DFT results

F6LiNa2Sc [#225] was studied in PBEsol, where its mass density equals 2.845 g/cc, its ⟨dNN⟩ equals 2.132 angstrom, its a equals 7.908 angstrom and its mean distance d_avg of the 6 nearest atoms from the Sc site equals 1.991 angstrom.